DFT results

r2SCAN predicts that Sr2MgCu4Si3 in P-4m2 has a calculated energy band gap of 0.00 eV.
r2SCAN predicts that Sc6P2Se3S in C2/m has a single-crystal elastic constant C11 of 205 GPa, a single-crystal elastic constant C12 of 34.2 GPa, a single-crystal elastic constant C13 of 41.0 GPa, a single-crystal elastic constant C22 of 175 GPa, a single-crystal elastic constant C23 of 73.7 GPa and a single-crystal elastic constant C33 of 166 GPa.
r2SCAN+rVV10 shifted to the HSE06 gap predicts that C7H4N2O2 in P2_12_12_1 has a refractive index n_a at 589 nm of 1.99, a n_b(589 nm) of 1.98 and a refractive index n_c at 589 nm of 1.89.
r2SCAN+rVV10 predicts that the copper chromium oxide CuCrO4 in Imma has a Pugh's ratio B/G of 2.24, a longitudinal sound velocity v_L of 5.05 km s⁻¹, a shear wave velocity of 2.67 km s⁻¹, an average speed of sound of 2.98 km s⁻¹, a Debye temperature T_D of 393 K and a glass limit of κ_lat of 1.1 W m⁻¹ K⁻¹.